DFT-PBEsol predicts that a C_{N} center in wurtzite AlN (doped with 6.25% carbon) has an a of 3.137 angstrom, a c of 4.965 angstrom, a mean dopant–neighbour distance over the 4 closest atoms of 1.960 angstrom and a change in cell volume per atom of 1.089 %.